Task: estimate the r²SCAN+rVV10 result for MoO₂ (100) (P4₂/mnm) grown on Ti₃AlC₂ (0001) (P6₃/mmc).
Answer: work of separation 4.32 J/m^2, shortest nearest-neighbour distance across the interface 1.97 Å and contact potential difference Φ(MoO₂) − Φ(Ti₃AlC₂) 1.54 eV

Task: estimate the r²SCAN+rVV10 result for Pd₁₆S₇ (110) (I-43m) grown on SnSe (010) (Cmcm) (remark: this method failed a lab check: work of separation).
Answer: work of separation 1.49 J/m^2

Q: What does r²SCAN+rVV10 give for InSe (0001) (R3m) grown on Ca₃SiO (110) (Pnma)?
A: The work of separation is 0.819 J/m^2, the shortest nearest-neighbour distance across the interface is 2.33 Å and the interface dipole barrier is 1.92 eV.

Q: What does r²SCAN+rVV10 give for the In (101)/HfC (001) (rock salt type) interface?
A: The work of separation is 1.59 J/m^2, the adhesion work (no more than twice the surface energy of the metal) is 1.03 J/m^2, the Young's contact angle is 0 degrees and the interfacial distance is 2.45 Å.

Q: What does r²SCAN+rVV10 give for NiSb (10-10) (P6₃/mmc) grown on ZrS₂ (0001) (P-3m1) (remark: this method failed a lab check: work of separation)?
A: The work of separation is 0.307 J/m^2.

Q: What does r²SCAN+rVV10 give for ZnSe (110) (F-43m) grown on MgGeP₂ (101) (I-42d), lattice match 2?
A: The work of separation is 0.706 J/m^2, the shortest nearest-neighbour distance across the interface is 2.31 Å and the interface dipole barrier is 0.748 eV.

Q: What does r²SCAN+rVV10 give for Dy (0001) (P6₃/mmc) grown on WS₂ (0001) (P6₃/mmc) (remark: this method failed a lab check: work of separation)?
A: The work of separation is 1.48 J/m^2.

Q: What does r²SCAN+rVV10 give for YP (100) (Fm-3m) grown on Pt (100) (Fm-3m), lattice match 3?
A: The work of separation is 3.12 J/m^2, the shortest nearest-neighbour distance across the interface is 2.30 Å and the contact potential difference Φ(YP) − Φ(Pt) is -1.81 eV.

Q: What does r²SCAN+rVV10 give for P4/mmm MnIr(110) on Pm-3m PrHg(110), fit 3?
A: The work of separation is 3.25 J/m^2, the shortest nearest-neighbour distance across the interface is 2.62 Å and the contact potential difference Φ(MnIr) − Φ(PrHg) is 1.48 eV.

Q: What does r²SCAN+rVV10 give for the CuPd (110)/MoN (10−10) (δ-MoN type) interface?
A: The work of separation is 2.49 J/m^2, the adhesion work (no more than twice the surface energy of the metal) is 2.49 J/m^2, the Young's contact angle is 74.0 degrees and the interfacial distance is 1.84 Å.

Task: estimate the r²SCAN+rVV10 result for P6/mmm TaB2(0001) on Cmm2 V2MoO8(010) (remark: this method failed a lab check: work of separation).
Answer: work of separation 3.94 J/m^2

Q: What does r²SCAN+rVV10 give for Ti₂AlC (0001) (P6₃/mmc) grown on LaB₆ (111) (Pm-3m)?
A: The work of separation is 3.85 J/m^2, the shortest nearest-neighbour distance across the interface is 2.40 Å and the contact potential difference Φ(Ti₂AlC) − Φ(LaB₆) is 0.833 eV.